Within r2SCAN+rVV10, a top Mn atom (originally bonded to 5 Cl) carrying 1 dmpe (dmpe = 1,2-bis(dimethylphosphino)ethane) on MnCl$_{2}$ (10$\bar{1}$4) (1.58 nm² cell) is found to have a Bader atomic charge of Mn of 1.37 e, an overall QTAIM (Bader) charge of the ligands of 0.25 e, an outward displacement of the Mn atom of 0.26 Å, a smallest bond length linking the manganese atom to the surface of 2.45 Å and a number of bonds anchoring the manganese atom to the surface that remain of 5.
Within r2SCAN+rVV10, the Mn interstitial in rhombohedral MoS$_{2}$ is found to have a Bader charge of the Mn atom in charge state +2 of 1.31 e, a Bader charge of the Mn atom in charge state +1 of 1.21 e and a Bader charge of the Mn atom in charge state -1 of 0.95 e.